Computed values

The Nb(Fe) defect in iron trigallide [P42/mnm, #136] (substitution level 1/8) was studied in r²SCAN (remark: doubtful), where its substitutional energy equals 1.3 eV. Within PBEsol, the Ga(Be) defect (site 1 of 2) in MgBe2Te3 [Cc, #9] (substitution level 1/12) (remark: doubtful) is found to have a substitutional energy of 1.2 eV. The Zr(Ti) defect (14-fold site) in Ti6Ga2C [P-62m, #189] (substitution level 1/18) was studied in PBEsol, where its substitutional energy equals 0.5 eV. Within TM, the Ag(Hg) defect in Mg2HgSe3 [Cc, #9] (substitution level 1/6) (remark: doubtful: it includes the strain energy of another functional's geometry) is found to have a substitutional energy of 1.3 eV. Within r2SCAN+rVV10, the Se(As) defect in Al4P2AsSb [Amm2, #38] (substitution level 1/6) (remark: doubtful) is found to have a substitutional energy of 0.4 eV. The In(Ge) defect in V7Ge [Pm-3, #200] (substitution level 1/4) was studied in PET-OMat-S (machine-learned potential), where its substitutional energy equals 2.0 eV. Within HSE06, the Hf(Ti) defect (site 1 of 2) in Ti4Ag3 [I4/mmm, #139] (substitution level 1/20) is found to have a substitutional energy of 0.1 eV. The La(Sr) defect in SrCuBi [P4/nmm, #129] (substitution level 1/8) was studied in WC (remark: doubtful: it includes the strain energy of another functional's geometry), where its substitutional energy equals 0.2 eV. The Ca(Rb) defect in RbKAuSb [P21/m, #11] (substitution level 1/8) was studied in SCAN+rVV10 (remark: doubtful: it includes the strain energy of another functional's geometry), where its substitutional energy equals 0.5 eV. The Si(Ge) defect in Mn2FeGeN [I4/mcm, #140] (substitution level 1/8) was studied in r²SCAN (remark: doubtful: it relaxed to a cell whose proportions differ from the given one's by over 8%), where its substitutional energy equals 0.0 eV. Within PET-MAD-S 1.6 (machine-learned potential), the P(As) defect (next to 4 In) in ordered In0.875Ga0.125As [I-4m2, #119] (substitution level 1/16) is found to have a substitutional energy of 0.0 eV. Within MACE-MPA-0+D3(BJ) (machine-learned potential), the As(O) defect (next to 4 Sc) in scandium dioxide [C2/m, #12] (substitution level 1/16) is found to have a substitutional energy of 5.0 eV.